First-principles data

- substrate-free HfO2 film with a thickness of 6 cation layers, cut parallel to the (001) plane of the polar Pca21 crystal, polar axis c, 1×2 cell, with 2 × (OH⁻ added on the positive face and H⁺ added on the negative face), doped with 1 Al for Hf and 1 F for O per 52 Å² cell, dopants in the outermost cation layer at the polarization's positive face: PBEsol on r²SCAN+rVV10 geometries (remark: not checked against measurements) solution energy (taking up corundum and HF and giving off monoclinic HfO2 and H2O) -1.147 eV per Al
- fifth intermediate in the aqueous cleavage of the Ge-O bond of Ge(OH)2F-OGe(OH)3 (a cluster model of GeO2) by HF, 3 further explicit waters, etchant at 1 mol/L, associative path; at this point: adduct: B3LYP-D4/C-PCM length of the Ge–O bond to the leaving group 2.059 Å